Simulation summary

Formula	Case	Functional	Remark	Work-function modification Δϕ due to the coating [eV]
bare RuAl(110)	ordered monolayer of the alcohol C12H26O (R-OH → RO* + ½ H2, R = dodecyl), 5.32 molecules per nm², 2 per cell	r2SCAN+rVV10 on rev-vdW-DF2 geometries	this kind of calculation missed its lab check; r2SCAN+rVV10's magnetism here may be an artefact; such changes were mostly too negative	-2.22